Simulation summary

1. wurtzite AlN co-doped with Mg (8.33% of cation sites) and Ti (8.33% of cation sites), (0001) film, +2% epitaxial strain, one Al$_{40}$Mg$_{4}$Ti$_{4}$N$_{48}$ SQS supercell: r²SCAN+rVV10 average AIM (Bader) charge of Al 2.50 e, average AIM (Bader) charge of Mg 1.70 e, average AIM (Bader) charge of Ti 2.05 e, average AIM (Bader) charge of N -2.39 e
2. layered hexagonal (held flat) Al0.67Sc0.33N with Ca on 8.33% of the cation sites and O on 8.33% of the anion sites, stress-free, one quasi-random Al28Sc16Ca4N44O4 cell: r²SCAN+rVV10 average AIM (Bader) charge of Al 2.50 e, average AIM (Bader) charge of Sc 1.89 e, average AIM (Bader) charge of Ca 1.43 e, average AIM (Bader) charge of N -2.27 e, average AIM (Bader) charge of O -1.56 e
3. zinc blende AlN with Zn on 16.7% of the cation sites and Ta on 8.33% of the cation sites, stress-free, one quasi-random Al36Zn8Ta4N48 cell: r²SCAN+rVV10 average AIM (Bader) charge of Al 2.49 e, average AIM (Bader) charge of Ta 2.48 e, average AIM (Bader) charge of Zn 1.07 e, average AIM (Bader) charge of N -2.25 e
4. Pca21-phase ZrO$_{2}$ doped with 6.25% Al and 3.12% Ce (cation-site basis) and containing 1.56% compensating O vacancies (O-site basis), zero external stress, random alloy modelled by one Zr$_{29}$Al$_{2}$CeO$_{63}$ SQS: r²SCAN+rVV10 average AIM (Bader) charge of Al 2.60 e, average AIM (Bader) charge of Zr 2.68 e, average AIM (Bader) charge of Ce 2.37 e, average AIM (Bader) charge of O -1.36 e
5. wurtzite Al$_{0.75}$Sc$_{0.25}$N alloyed with Y at 8.33% of the cation sites, (0001) film, +2% epitaxial strain, one Al$_{32}$Sc$_{12}$Y$_{4}$N$_{48}$ SQS supercell: r²SCAN+rVV10 average AIM (Bader) charge of Al 2.49 e, average AIM (Bader) charge of Y 1.98 e, average AIM (Bader) charge of Sc 1.89 e, average AIM (Bader) charge of N -2.30 e
6. zinc-blende-type AlN alloyed with Mg and V at cation fractions of 33.3% and 16.7%, respectively, zero external stress, random alloy modelled by one Al$_{24}$Mg$_{16}$V$_{8}$N$_{48}$ SQS: r²SCAN+rVV10 average AIM (Bader) charge of Al 2.48 e, average AIM (Bader) charge of V 1.97 e, average AIM (Bader) charge of Mg 1.69 e, average AIM (Bader) charge of N -2.13 e
7. Al-doped tetragonal (P42/nmc) HfO$_{2}$ with Al on 6.25% of cation sites and compensating vacancies on 1.56% of O sites, zero external stress, random alloy modelled by one Hf$_{30}$Al$_{2}$O$_{63}$ SQS: r²SCAN+rVV10 (remark: the tetragonal cell is distorted, and is tetragonal only on average) average AIM (Bader) charge of Al 2.58 e, average AIM (Bader) charge of Hf 2.73 e, average AIM (Bader) charge of O -1.38 e
8. antipolar orthorhombic (Pbca) HfO2 with Al on 12.5% of the cation sites, Ce on 6.25% of the cation sites and compensating vacancies on 3.12% of the O sites, stress-free, one quasi-random Hf26Al4Ce2O62 cell: r²SCAN+rVV10 average AIM (Bader) charge of Al 2.59 e, average AIM (Bader) charge of Hf 2.72 e, average AIM (Bader) charge of Ce 2.39 e, average AIM (Bader) charge of O -1.39 e